Calculations on Fr4ZnSb2 [R-3m] with DFT-HSE06 yield a frequency of the lowest Γ-point optical mode (negative values denote imaginary frequencies) of 18.08 1/cm.

Calculations on CoCu2 [C2/m] with DFT-PBEsol yield a mass density of 9.299 g/cm3, an average nearest-neighbour interatomic distance of 2.426 Å, a cell length a of 8.035 Å, a cell parameter along the b axis of 3.503 Å, a unit-cell parameter c of 5.024 Å and a lattice angle β of the conventional cell of 110.0 °.

Calculations on In2GaP3 [#119] ((001)-plane biaxial strain: -2.25%) with DFT-r2SCAN (remark: without LO-TO splitting) yield a highest Γ-point phonon frequency of 363 1/cm.

With DFT-r2SCAN, we obtain for RhAuAg4 [#47] a formation energy of 0.09 eV atom⁻¹.

Calculations on Bi2In2STe5 [#160] with r2SCAN+rVV10 yield a frequency of the lowest Γ-point optical mode (negative values denote imaginary frequencies) of 14.88 1/cm.

Calculations on Ag2ZnSiSe4 [#7] with DFT-r2SCAN yield an arithmetic mean of the Voigt and Reuss shear moduli of 17.44 GPa, a polycrystalline Young's modulus (Hill) of 47.45 GPa, a highest Γ-point phonon frequency of the simulation cell of 411.4 1/cm, a Poisson's ratio (Voigt–Reuss–Hill average) of 0.360, a longitudinal sound velocity vl (polycrystalline) of 3.856 km s⁻¹ and a transverse elastic wave velocity in the polycrystal of 1.803 km s⁻¹.

With DFT-HSE06, we obtain for FrCs3I4 [#65] a calculated min. direct gap of 4.754 eV, an arithmetic mean of the Voigt and Reuss shear moduli of 4.13 GPa, a polycrystalline Young's modulus (Hill) of 10.68 GPa, a Poisson's ratio (Voigt–Reuss–Hill average) of 0.293, a longitudinal sound velocity vl (polycrystalline) of 1.910 km s⁻¹ and a transverse elastic wave velocity in the polycrystal of 1.033 km s⁻¹.

With AM05, we obtain for WPt3 [#221] (remark: without LO-TO splitting) a highest Γ-point phonon frequency of 163 1/cm.